rhombohedral Na₈SnSi₆O₁₈ (space group R-3m, rhombohedral), electron carriers by r²SCAN + SOC => 900 K Seebeck coefficient when doped to 1e+18 carriers per cubic centimeter -547 μV/K, 900 K Seebeck coefficient when doped to 1e+19 carriers per cubic centimeter -350 μV/K, 900 K Seebeck coefficient when doped to 1e+20 carriers per cubic centimeter -166 μV/K